{"compound": "Ca10InHg5", "space_group": "Cmmm", "system": "close pair", "method": "GGA-PBEsol", "density of states within about 0.4 eV of the Fermi level [states/eV per atom]": 0.912, "interaction energy of the pair (negative for attraction) [eV]": -0.042}
{"compound": "Hf₂GaC", "space_group": "R3̄m", "system": "neutral vacancy on the hafnium sublattice (VHf), supercell of 28 atoms", "method": "HSE", "density of states within about 0.4 eV of the Fermi level [states/eV per atom]": 0.325}